CsSrP [P4/nmm], on the lattice of CsCaP / MACE-MPA-0 (machine-learned potential) / elastic constant C44: 6.28 GPa / Poisson's ratio (Hill average): 0.360 / longitudinal speed of sound in a polycrystal: 3.835 km/s / transverse speed of sound in a polycrystal: 1.791 km/s / elastic Debye temperature: 185.3 K